Computed values

hafnon (hafnium orthosilicate), Cu substituting for Hf, charge +1, spin 2, about C1 symmetry, nucleus: Hf with 8 O at 2.07 to 2.28 Å, 3.88 Å from the atom with the most spin
functional: PBEsol on HSE06 geometries
remark: hardly checked against measurements for such a metal; a lower, rearranged state exists; the isotropic part lacks core polarization
isotropic hyperfine coupling constant of ¹⁷⁷Hf: -3.65 MHz
¹⁷⁷Hf anisotropic hyperfine parameter b (A∥ = a + 2b): -0.18 MHz

monoclinic HfO2 (P21/c), La on Hf's site next to interstitial Cu, charge -1, spin 1/2, about C1 symmetry, nucleus: Hf with 7 O at 2.03 to 2.29 Å, 4.31 Å from the atom with the most spin
functional: PBEsol on HSE06 geometries
remark: hardly checked against measurements for such a metal; this charge is never the stable one; the orbital term is left out, and may be large; the isotropic part lacks core polarization
isotropic hyperfine coupling constant of ¹⁷⁷Hf: 53.5 MHz
¹⁷⁷Hf anisotropic hyperfine parameter b (A∥ = a + 2b): 1.65 MHz

hafnium zirconate (HfZrO4) (Pc), W–La defect pair (W(Hf)–La(Zr)), polar orthorhombic phase, Hf and Zr in alternate (001) planes, charge -1, spin 1, about C1 symmetry, nucleus: Hf with 7 O at 2.05 to 2.24 Å, 3.5 Å from the atom with the most spin
functional: hybrid DFT (HSE06)
remark: hardly checked against measurements for such a metal; the isotropic part lacks core polarization
isotropic hyperfine coupling constant of ¹⁷⁷Hf: 5.66 MHz
¹⁷⁷Hf anisotropic hyperfine parameter b (A∥ = a + 2b): 0.32 MHz

β-Si3N4 (P63/m), Hf on Si's site next to Si on N's site, charge -2, spin 1/2, on the N site with 3 Si at a mean 1.74 Å, about C1 symmetry, nucleus: Hf with 4 N at 2.07 to 2.93 Å, part of the defect, 2.78 Å from the atom with the most spin
functional: hybrid DFT (HSE06)
remark: the isotropic part lacks core polarization
isotropic hyperfine coupling constant of ¹⁷⁷Hf: 66.0 MHz
¹⁷⁷Hf anisotropic hyperfine parameter b (A∥ = a + 2b): 8.50 MHz

α-Al2O3 (R-3c), Hf on Al's site next to Mg on Al's site, charge +1, spin 1/2, about C1 symmetry, nucleus: Hf with 6 O at 1.97 to 2.14 Å, part of the defect, 4.34 Å from the atom with the most spin
functional: PBEsol on HSE06 geometries
remark: the isotropic part lacks core polarization
isotropic hyperfine coupling constant of ¹⁷⁷Hf: 0.06 MHz
¹⁷⁷Hf anisotropic hyperfine parameter b (A∥ = a + 2b): 0.78 MHz

monoclinic zirconium oxide, N–Hf defect pair (N(O)–Hf(Zr)), charge 0, spin 1/2, on the O site with 3 Zr at a mean 2.09 Å, about C1 symmetry, nucleus: Hf with 6 O at 2.04 to 2.24 Å and 1 N at 2.11 Å, part of the defect, 2.11 Å from the atom with the most spin
functional: r²SCAN on HSE06 geometries
remark: this charge is never the stable one; the isotropic part lacks core polarization
isotropic hyperfine coupling constant of ¹⁷⁷Hf: -26.8 MHz
¹⁷⁷Hf anisotropic hyperfine parameter b (A∥ = a + 2b): -0.91 MHz